Simulation summary

At the r²SCAN level, RbTl2F8 [C2/m] shows a Js of 0.073 T.